DFT results

formula; space group; functional; wavenumber of the lowest-lying optical phonon at the Brillouin zone centre (negative if imaginary) [cm⁻¹]
In2B2Al3As7; R3m; PET-OMat-S (machine-learned potential); 30.42
rhombohedral Ag₆Pd; R3̄; GFN1-xTB (tight binding); 89.23
rhombohedral TiNb₂Pt₄Al; R3̄m; DFT-PBEsol; 45.00
rhombohedral BaAgCu₂; R3̄m; DFT-HSE06; 47.08
monoclinic Co₂Cu₂Ni₃; Cm; EAM (force field); 137.1
trigonal BiNi₈CuSn₂; P3m1; PET-OMat-S (machine-learned potential); 39.39
MnCoP; P-62m; SevenNet-l3i5 (machine-learned potential); 115.7
rhombohedral MgIn₄Sb₄S; R3m; PET-OMat-S (machine-learned potential); 21.33
tetragonal TaNi₄Al₅; P4/mmm; DFT-PBEsol; 79.02
Sr2CdO2I2; C2/m; rVV10; 53.25
Nb3CrC3; R3m; MACE-MPA-0 (machine-learned potential); 117.6
MnPt7; I4/mmm; PET-OMat-S (machine-learned potential); 71.31